DFT results

DFT-r2SCAN gives monoclinic Y₂Ag₇Al₃ in #10 a shear modulus of 43.9 GPa, a Young's modulus of 114 GPa, a Poisson ratio of 0.30, a density of 7.29 g/cm³, a hydrostatic bulk modulus of 97.0 GPa and a universal anisotropy index of 0.09.

DFT-r2SCAN predicts that rhombohedral ZrNbMn₄ in #160 has a nearest neighbours (Mn–Mn) of 2.51 Å, a nearest neighbours (Zr–Mn) of 2.91 Å and a nearest neighbours (Nb–Mn) of 2.92 Å.

DFT-r2SCAN gives Ni5Si3 in P63/mcm a mean interband ε2 from 800 to 2500 nm of 24.

DFT-r2SCAN predicts that tetragonal Ba₈Bi₅F in #82 has a r2SCAN gap without the coupling of 0.72 eV.